B2 NiMn, +1.6% [110] uniaxial strain / rSCAN / net magnetic moment 2.39 μB/atom
MgZnO2 (#141), under 5 GPa pressure / hybrid DFT (HSE06) / theoretical band gap 3.87 eV; vs experiment: Mg0.5Zn0.5O (alloy): band gap = 4.5 eV (film)
PF3 (#40), under 2 GPa pressure / DFT (LDA) / volume 13.5 Å³/atom
AlCuZn2 (P63/mmc) / PET-MAD-S 1.6 (machine-learned potential) / shear modulus (Hill average) 21.41 GPa / Young's modulus (Hill average) 59.68 GPa / elastic constant C11 142.7 GPa / elastic constant C12 102.4 GPa / elastic constant C13 49.90 GPa / elastic constant C33 158.6 GPa
ScZr2MgN (#123) / rev-vdW-DF2 / density of states within about 0.2 eV of the Fermi level 0.486 states/eV per atom
SrSc2O4 (#62) / r2SCAN+D3(BJ)-ATM / formation energy -3.71 eV/atom
In2Al3Sb4As (#160) / hybrid DFT (HSE06) / formation energy -0.28 eV/atom
FeIr2Mg3 (#123) / BEEF-vdW (remark: not the ground state) / theoretical band gap 0.00 eV